First-principles data

1. B2Ga3NP4 (space group R3m): PBEsol formation enthalpy -0.2 eV per atom
2. Ag2Cu2BiSb (space group P-4m2): HISS electronic DOS in a window of about ±0.4 eV centered on the Fermi energy 0.312 states/eV per atom, mixing enthalpy with respect to F-43m AgCuSb and F-43m AgCuBi -0.489 meV/atom
3. C2Ta3Ti (space group Pm): r2SCAN formation enthalpy -0.7 eV per atom
4. RuTa4W (space group P4/mmm): PBEsol electronic DOS in a window of about ±0.2 eV centered on the Fermi energy 0.503 states/eV per atom, shear modulus (VRH average) 87.22 GPa, Young's modulus (Voigt–Reuss–Hill average) 234.3 GPa, elastic stiffness coefficient c11 367.2 GPa, elastic stiffness coefficient c12 218.0 GPa, elastic stiffness coefficient c13 178.5 GPa
5. GeInS3 (space group P-31m): HSE06+D3(BJ) calculated bandgap energy 1.9 eV
6. MnNiO2 (space group Cmmm), external pressure of 12 GPa: r2SCAN mean atomic volume 9 Å³/atom
7. GeIrV6 (space group Pm-3): HSE06 electronic DOS in a window of about ±0.2 eV centered on the Fermi energy 0.632 states/eV per atom, shear modulus (VRH average) 109.1 GPa, Young's modulus (Voigt–Reuss–Hill average) 283.9 GPa, elastic stiffness coefficient c11 436.8 GPa, elastic stiffness coefficient c12 137.9 GPa, elastic stiffness coefficient c44 88.26 GPa
8. Au4Sc (space group I4/m): HSE06 electronic DOS in a window of about ±0.2 eV centered on the Fermi energy 0.231 states/eV per atom
9. AsB4N2P (space group P3m1), external pressure of 12 GPa: PET-OMat-S (machine-learned potential) (remark: without LO-TO splitting) highest phonon wavenumber at q = 0 (without LO–TO splitting) 979 1/cm
10. Mg4S3Te3Zn2 (space group P1): PBEsol formation enthalpy -0.9 eV per atom
11. Ga3GdO6 (space group R3), +2.4% uniaxial strain parallel to [0001]: r2SCAN net spin moment 0.7 μ_B/atom
12. K2S2O5 (space group P21/m), -1.5% biaxial strain in the (001) plane: LDA calculated lowest direct band-gap energy E_dir 3.475 eV